First-principles data

Compound & Case & Method & Remark & O–Si bond length [Å] & Surface–adsorbate O–Hf bond length [Å] \\
\hline
α-cristobalite SiO$_{2}$(101) surface with 4.9 single silanol groups per nm² & surface O atom (bonded to Si, and to Hf of the adsorbate; 0.3 Å below the adsorbate-free surface's top heavy atom) beside the adsorbed product of the step O-HfCl3* + HCOOH → O-HfCl2(O2CH)* + HCl (earlier: HfCl4 binds at O-H and loses Cl as HCl), coverage 0.61 × 10¹⁴ cm⁻² & r2SCAN+rVV10 & the product may have lower forms & 1.62 & 1.93 \\